When triclinic Cs<sub>5</sub>Np<sub>2</sub>F<sub>12</sub> [P-1, no. 2] is calculated with r2SCAN+U, the spontaneous magnetization is 0.19 T and the spin polarization at the Fermi level is 100 %.
We ran r2SCAN meta-GGA on FePd2Cu [I4/mmm] and found that its spontaneous magnetization is 0.85 T and its spin polarization at the Fermi level is -46 %.